Simulation summary

Task: estimate the DFT (r2SCAN) result for Bi-doped Σ3 (112)[1-10] symmetric tilt grain boundary of fcc Cu (1 solute atom per 0.63 nm²) (remark: not checked against measurements).
Answer: free-surface segregation energy from a substitutional site in bulk Cu (negative if bound) (solute at its most stable site on either fracture surface) -3.14 eV